Compound  Case  Theory  Remark  log10 of the net turnover frequency in s⁻¹ at 150 °C, neglecting competing reactions  log10 of the net turnover frequency in s⁻¹ at 250 °C, neglecting competing reactions  log10 of the net turnover frequency in s⁻¹ at 350 °C, neglecting competing reactions
OH-terminated amorphous HfO2 (6.7 OH nm⁻²)  reaction O-[C6H12BO2]* + HfCl4 → O-HfCl3* + [C6H12BO2]Cl at a full inhibitor layer of pinacolborane (bound by HBpin + H* → BC6H12O2* + H2; 3.3 per nm²), less one molecule per cell,, 1.19 nm² cell, gas at 10 Pa  transition-state theory on r²SCAN+rVV10  not checked against measurements; one patch of a glass that a learned potential made; with estimated vibrations  -6.0  -4.9  -4.2